Computed values

r2SCAN gives interstitial B in W (Im-3m) (most stable site, B next to 6 W) a Bader charge on B of -1.19 e and a boron atomic volume V from Bader partitioning of 8.4 Å³. HSE06 (relaxed in HSE06) predicts that O_i in a-Ga-Zn-O (Ga:Zn = 1:5) (site with a peroxo group for q = 0, binding Ga (1.94 Å) and two Zn (2.05, 2.23 Å) through one O, and two Zn (1.97, 2.14 Å) through the other) (remark: a learned potential made the glass; not checked against measurements, and a related check on crystals missed; one site in one model; a lower form of another sort isn't counted) has a correlation energy U of -0.67 eV. DD-r2SCAN gives a vacancy of O in hexagonal La2O3 (P-3m1) (on the O site with 6 La neighbours at a mean 2.73 Å, net spin 1 μB at charge +1 and 0 μB at charge 0) (remark: such values missed their lab check) a vertical emission energy for radiative electron capture at charge state +1 of 0.72 eV and a vertical photoionization energy for electron emission from charge state 0 of 2.04 eV. HSE06 predicts that interstitial F in α-quartz SiO2 (P3221) (remark: the guest may have taken a host atom's site) has a shortest F–Si bond length, q = +1 of 1.68 Å. ωB97M-V//ωB97X-D3(BJ) gives gaseous Ir(CH3)Cl2 (remark: the singlet is spin-contaminated, so the true gap may be twice this; strong spin-orbit coupling is left out) a ΔEST (singlet minus triplet) of 28.9 kJ mol⁻¹. r2SCAN+rVV10//rev-vdW-DF2 predicts that an adlayer of NH3 on Ru(10-15) (1.35 nm² cell) (remark: the program warned about an electronic state) has an average adsorption energy per adsorbate at a coverage of 7.4 nm⁻² (negative if bound) of -0.89 eV. rev-vdW-DF2 gives RuCl2(CO) adsorbed on Al-terminated RuAl(100) a d(Ru_ads–Al_surf), shortest of 2.41 Å, a d(C_ads–Al_surf), shortest of 2.43 Å, a d(O_ads–Al_surf), shortest of 2.04 Å, a d(Cl_ads–Al_surf), shortest of 2.27 Å, a d(Ru–C) in the adsorbate of 1.78 Å and a d(C–O) in the adsorbate of 1.24 Å. r2SCAN+rVV10 gives the band of the umbrella of CH3 bonded to Si (3 modes per cell) at the reacting site after the step O-H* + SiMe3(NMe2) → O-SiMe3* + HNMe2 on hydroxylated α-Al2O3(0001) slab bearing 15.3 bridging OH per square nanometer of surface (computational cell 1.4 nm² in area) (remark: such values missed their lab check in r2SCAN+rVV10; the product may have lower forms) a position of the band's lowest-lying mode in the harmonic approximation of 1235 cm^-1, a harmonic wave number of the uppermost mode in the band of 1251 cm^-1, a harmonic wavenumber for polarization perpendicular to the surface of 1250 cm^-1 and a harmonic vibrational frequency (E ∥ surface) of 1238 cm^-1.